Crystal  System  Method  Outward dipole of the supercell after the reaction and removal of any gaseous by-product, minus that of the pre-reaction surface [e Å]
OH-terminated α-cristobalite SiO₂(101) with 4.9 OH nm⁻² as single silanols  reaction O-H* + SiCl4 + pyridine → O-SiCl3* + pyridine·HCl (first ligand exchange), slab area 1.63 nm² per cell  r²SCAN+rVV10  0.06